We ran r2SCAN+rVV10 on Mn7Fe2O6 [C2/m] (remark: doubtful: it includes the strain energy of another functional's geometry) and found that its formation energy per atom is -1.32 eV atom⁻¹.
When Fe3Al2 [Fdd2] is calculated with PET-OMat-S (machine-learned potential), the formation energy per atom is -0.19 eV atom⁻¹.
We ran HSE on Mn2Ir2Co2GaSi [P-4m2] (remark: doubtful: it includes the strain energy of another functional's geometry) and found that its formation energy per atom is -0.54 eV atom⁻¹.
We ran HSE on Be4CdTe5 [I-4m2] (remark: doubtful: it includes the strain energy of another functional's geometry) and found that its formation energy per atom is -0.47 eV atom⁻¹.
We ran OFR2 on La2PtPd [Pmc21] (remark: doubtful: it includes the strain energy of another functional's geometry) and found that its formation energy per atom is -1.02 eV atom⁻¹.
When UMo2 [Cmcm] is calculated with r²SCAN, the formation energy per atom is 0.33 eV atom⁻¹.
When Hg5MgSe5Te [Pmm2] is calculated with GGA-PBEsol, the formation energy per atom is -0.32 eV atom⁻¹.
When Ga4PAsBiSb [Pm] is calculated with DFT-LDA (remark: doubtful: it includes the strain energy of another functional's geometry), the formation energy per atom is -0.13 eV atom⁻¹.
We ran GGA-PBEsol on BeCaTe2 [I-42d] (remark: doubtful: it relaxed to a cell whose proportions differ from the given one's by over 8%) and found that its formation energy per atom is -0.82 eV atom⁻¹.
Experiment gives CoSi2 (Fm-3m) a formation enthalpy of -102.93 kJ/mol. When CoSi2 [I4/mcm] is calculated with r²SCAN, the formation energy per atom is -0.22 eV atom⁻¹.
We ran r²SCAN on Ru7PtNi2 [P3m1] and found that its formation energy per atom is 0.09 eV atom⁻¹.
When ZrGeSiN4 [Imma] is calculated with GGA-PBEsol, the formation energy per atom is -0.72 eV atom⁻¹.
When ordered La4WTe2Se0.5S0.5 [C2/m] is calculated with GGA-PBEsol, the formation energy per atom is -0.94 eV atom⁻¹.
We ran mBEEF on KLiAgF6 [P-31c] (remark: doubtful: it includes the strain energy of another functional's geometry) and found that its formation energy per atom is -1.97 eV atom⁻¹.
We ran optB88-vdW on In3Se4 [R-3m] (remark: doubtful: it includes the strain energy of another functional's geometry) and found that its formation energy per atom is -0.54 eV atom⁻¹.
We ran optB88-vdW on SnPt3Se8 [C2/m] and found that its formation energy per atom is -0.37 eV atom⁻¹.
When RbLi2CrO4 [I-42m] (spins ferromagnetic) is calculated with RPA@r2SCAN (remark: doubtful: it includes the strain energy of another functional's geometry), the formation energy per atom is -2.04 eV atom⁻¹.
We ran MS1 on C22H2F10O2Se3 [P-1] (remark: doubtful: it includes the strain energy of another functional's geometry) and found that its formation energy per atom is -0.39 eV atom⁻¹.
When BaP2HfO6 [R-3] is calculated with GGA-PBEsol, the formation energy per atom is -2.67 eV atom⁻¹.
We ran r²SCAN on NaAl2TaO6 [R-3] and found that its formation energy per atom is -2.98 eV atom⁻¹.
We ran r²SCAN on CaMgPb2P4 [I-4] and found that its formation energy per atom is -0.27 eV atom⁻¹.
We ran WC on ordered Cd0.625Mg0.375S0.875Te0.125 [Cm] (remark: doubtful: it includes the strain energy of another functional's geometry) and found that its formation energy per atom is -0.87 eV atom⁻¹.
We ran DFT-LDA on CsRbAuBr4 [Pmmm] (remark: doubtful: it includes the strain energy of another functional's geometry) and found that its formation energy per atom is -1.32 eV atom⁻¹.
We ran MACE-MPA-0 (machine-learned potential) on ScTaCo [P4/nbm] and found that its formation energy per atom is -0.19 eV atom⁻¹.
We ran r²SCAN on W2Se [C2/m] (remark: doubtful: it includes the strain energy of another functional's geometry) and found that its formation energy per atom is 0.12 eV atom⁻¹.
When BeHg2SSe2 [Cmc21] is calculated with mBEEF, the formation energy per atom is -0.42 eV atom⁻¹.
We ran GGA-PBEsol on Mn4FePtCo4 [P4mm] and found that its formation energy per atom is 0.04 eV atom⁻¹.
We ran PBEsol+SOC on Ga3Al3P4As2 [P3m1] and found that its formation energy per atom is -0.44 eV atom⁻¹.
When MoCu3RuNi3 [Cm] is calculated with SevenNet-0 (machine-learned potential), the formation energy per atom is 0.09 eV atom⁻¹.
When YAl6BN8 [P3m1] is calculated with r²SCAN, the formation energy per atom is -1.33 eV atom⁻¹.
When PbMgF4 [Cmcm] is calculated with rev-vdW-DF2 (remark: doubtful: it includes the strain energy of another functional's geometry), the formation energy per atom is -3.07 eV atom⁻¹.
When BaCd3O4 [Cmmm] is calculated with vdW-DF2, the formation energy per atom is -1.70 eV atom⁻¹.